First-principles data

[rev-vdW-DF2] Ti3NbGe8 (C222), neutral Ti vacancy (site 2 of 2), 24-atom cell: average DOS within approximately ±0.4 eV of the Fermi level = 0.432 states/eV per atom
[r2SCAN meta-GGA] YbRh2 (Fd-3m), neutral Rh-on-Yb antisite, 24-atom cell (remark: 4f moments left out): average DOS within approximately ±0.4 eV of the Fermi level = 1.047 states/eV per atom, DOS spin polarization near EF = -10.19 %, largest on-site spin moment = 0.977 μ_B
[r2SCAN meta-GGA] Ca2Cr3O8 (C2/m), neutral O vacancy (site 2 of 3), 26-atom cell (remark: doubtful: the average over energy may be far from the value at the Fermi level itself, and can even change the other way): average DOS within approximately ±0.4 eV of the Fermi level = 0.287 states/eV per atom
[MVS] Au2Zn3 (P-3m1), Ni substituting for Au, 1 in 18: average DOS within approximately ±0.4 eV of the Fermi level = 0.341 states/eV per atom